DFT results

TaNbIr6 (space group P-6m2) by HSE06 => theoretical E_gap 0.00 eV
wurtzite cadmium selenide by DD-r2SCANH => theoretical E_gap 1.92 eV [lab value: band gap = 1.7 eV (hexagonal)]
rhombohedral calcium sulfide Ca4S3 (space group No. 166) by r²SCAN => theoretical E_gap 0.00 eV
triclinic AlSb2Se (space group No. 2) by HSE12s => theoretical E_gap 0.00 eV
orthorhombic AlSeCl (space group No. 59) by TASK => theoretical E_gap 2.73 eV
tetragonal intermetallic Ir4HgIn3 (space group No. 123) by r²SCAN => theoretical E_gap 0.00 eV
orthorhombic calcium carbide Ca2C3 (space group No. 58) by PBEsol => theoretical E_gap 1.50 eV
InGaAl5Sb7 (space group R3m) by DD-r2SCANH => theoretical E_gap 1.09 eV